Within B3LYP, CS2 (R-3c) is found to have a theoretical band gap of 4.2 eV.
monoclinic Ti2TaVC2 (#8) was studied in PBEsol (remark: without LO-TO splitting), where its highest zone-center phonon equals 722 cm⁻¹.
chalcopyrite zinc germanium arsenide (#122) ((001) biaxial strain, ε = +2.4%) was studied in PBEsol, where its lowest optical phonon at the zone centre (negative if imaginary) equals 67.45 cm⁻¹.
tetragonal La2NiGa (#123) was studied in LDA, where its volume equals 23 Å³ per atom.